DFT results

Formula; Space group; Case; Method; Remark; Result
B2 TiZn; Pm-3m; -1.6% biaxial strain in the (001) plane; PBE; -; "energy relative to the unstrained cell 2.993 meV/atom; mean in-plane stress, positive in tension -1.449 GPa"
Sn₅Ge₃Si₂; Cm; (001) biaxial strain, ε = +0.5%; PET-OMat-S (machine-learned potential); -; "energy relative to the unstrained cell 0.435 meV/atom; mean in-plane stress, positive in tension 0.464 GPa"
orthorhombic dimolybdenum carbide; -; (001) biaxial strain, ε = +1%; PBEsol; doubtful: it includes the strain energy of another functional's geometry; energy relative to the unstrained cell -0.070 meV/atom
AgPb₄O₄Cl; -; atomically thin sheet, strained -0.5% along both in-plane axes; PBE; -; "energy relative to the unstrained cell 0.295 meV/atom; mean in-plane stress, positive in tension -0.206 N/m"
Mn₂SSe; R3̄m; (0001) biaxial strain, ε = +1.5%; SevenNet-0 (machine-learned potential); -; "energy relative to the unstrained cell 3.209 meV/atom; mean in-plane stress, positive in tension 1.835 GPa"
Fe7Ni; C2/m; +1.6% uniaxial strain along [100]; PET-OMat-S (machine-learned potential); -; "energy relative to the unstrained cell 2.211 meV/atom; uniaxial stress, positive in tension 3.773 GPa"
β-K₂Hg₃Ge₂S₈; -; [100] axis strained uniaxially by -3%; CHGNet 0.3.0 (machine-learned potential); -; "energy relative to the unstrained cell 0.615 meV/atom; uniaxial stress, positive in tension -0.177 GPa"
Zn2Sn3O8; P63mc; -1% biaxial strain in the (0001) plane; PBEsol; -; "energy relative to the unstrained cell 2.609 meV/atom; mean in-plane stress, positive in tension -3.241 GPa"
Ag₂Cu₃Al₅; C2/m; +2.25% shear deformation between [001] and [010]; EAM (force field); doubtful: it relaxed to a cell whose proportions differ from the given one's by over 8%; "energy relative to the unstrained cell 0.523 meV/atom; shear stress 0.437 GPa"
α-lead fluoride; Pnma; (010) biaxial strain, ε = +1%; r2SCAN; -; "energy relative to the unstrained cell 0.746 meV/atom; mean in-plane stress, positive in tension 0.739 GPa"
SnMoS₄; P6̄m2; (0001) biaxial strain, ε = +2%; PET-OMat-S+D3(BJ) (machine-learned potential); -; "energy relative to the unstrained cell 10.50 meV/atom; mean in-plane stress, positive in tension 4.221 GPa"
YVS₆; -; atomically thin sheet, strained +2.4% along both in-plane axes; PBEsol; doubtful; "energy relative to the unstrained cell 5.956 meV/atom; mean in-plane stress, positive in tension 2.073 N/m"
Ti3VSi2Ge2; Pmmm; -1.6% biaxial strain in the (001) plane; PBE; -; "energy relative to the unstrained cell 3.184 meV/atom; mean in-plane stress, positive in tension -2.154 GPa"
La₂Y₂Lu₂O₉; P3m1; [0001] axis strained uniaxially by -2.4%; PBE; -; "energy relative to the unstrained cell 2.881 meV/atom; uniaxial stress, positive in tension -2.621 GPa"
ZrTiTe₄; -; atomically thin sheet, strained +2.4% along both in-plane axes; r²SCAN+D3(BJ)-ATM; -; "energy relative to the unstrained cell 10.16 meV/atom; mean in-plane stress, positive in tension 1.471 N/m"
CdSiNSb; P3m1; [11̄00] axis strained uniaxially by +1.5%; r2SCAN; -; "energy relative to the unstrained cell 1.535 meV/atom; uniaxial stress, positive in tension 1.650 GPa"
Cd₂SeTe; P3m1; (0001) biaxial strain, ε = -1.5%; PET-MAD-S 1.6 (machine-learned potential); -; "energy relative to the unstrained cell 2.971 meV/atom; mean in-plane stress, positive in tension -1.010 GPa"
MgRuSn₄; I4/mcm; (001) biaxial strain, ε = -2.4%; PET-OMat-S (machine-learned potential); -; "energy relative to the unstrained cell 12.09 meV/atom; mean in-plane stress, positive in tension -3.650 GPa"
layered lithium cobalt oxide; -; [0001] axis strained uniaxially by +1%; PBE; -; "energy relative to the unstrained cell 0.395 meV/atom; uniaxial stress, positive in tension 1.959 GPa"
MgAg₆Cl₈; Fm3̄m; (110) biaxial strain, ε = +1.6%; PET-OMAD-S (machine-learned potential); -; "energy relative to the unstrained cell 1.373 meV/atom; mean in-plane stress, positive in tension 0.648 GPa"
SnSi₁₁; R3; (0001) biaxial strain, ε = +4.5%; GFN1-xTB (tight binding); -; "energy relative to the unstrained cell 44.62 meV/atom; mean in-plane stress, positive in tension 6.301 GPa"
tetragonal NbRu; -; [110] axis strained uniaxially by +2.4%; PBE; doubtful; energy relative to the unstrained cell 3.771 meV/atom
Ba₂ZrSnO₆; P4/mmm; [110] axis strained uniaxially by +1%; MACE-MPA-0 (machine-learned potential); -; "energy relative to the unstrained cell 1.005 meV/atom; uniaxial stress, positive in tension 2.108 GPa"
Fe₅Pt₃Ni₄; Pm; (001) biaxial strain, ε = +2.4%; MACE-MPA-0 (machine-learned potential); -; "energy relative to the unstrained cell 15.05 meV/atom; mean in-plane stress, positive in tension 7.665 GPa"
WMoSe₂Te₂; P3m1; [11̄00] axis strained uniaxially by -2.4%; PBE+D3(BJ); -; "energy relative to the unstrained cell 6.562 meV/atom; uniaxial stress, positive in tension -4.055 GPa"
Ba₂SnTiO₆; P4/mmm; (110) biaxial strain, ε = -0.5%; PBE; -; "energy relative to the unstrained cell 0.806 meV/atom; mean in-plane stress, positive in tension -1.610 GPa"
α-germanium nitride; -; under biaxial strain of -2.4% in the (0001) plane, other dimensions fixed; PET-OMAD-S (machine-learned potential); -; "energy relative to the unstrained cell 18.98 meV/atom; mean in-plane stress, positive in tension -10.59 GPa"
Hg₇SeSTe₅; Cm; (001) biaxial strain, ε = +1.5%; SCAN; -; "energy relative to the unstrained cell 3.321 meV/atom; mean in-plane stress, positive in tension 1.081 GPa"
TiSiC2; P63mc; -1% biaxial strain in the (0001) plane; PET-MAD-S 1.6 (machine-learned potential); -; "energy relative to the unstrained cell 2.585 meV/atom; mean in-plane stress, positive in tension -3.553 GPa"
strontium magnesium tungstate (Sr₂MgWO₆); I4/m; [001] axis strained uniaxially by -1%; LDA; -; "energy relative to the unstrained cell 0.907 meV/atom; uniaxial stress, positive in tension -2.304 GPa"
ZrPCl; P3m1; (0001) biaxial strain, ε = +1.2%; r²SCAN+rVV10; -; "energy relative to the unstrained cell 2.506 meV/atom; mean in-plane stress, positive in tension 1.466 GPa"
TaSn₃Se₈; -; atomically thin sheet, strained +2% along both in-plane axes; PBEsol; -; "energy relative to the unstrained cell 7.565 meV/atom; mean in-plane stress, positive in tension 1.413 N/m"